[ωB97X-D3(BJ)] gaseous MgCp2(NH3)⁺, doublet, cation of: amminebis(cyclopentadienyl)magnesium: highest Hirshfeld spin population on one cyclopentadienyl ligand = 0.86, Hirshfeld spin population on the ammine ligand = 0.01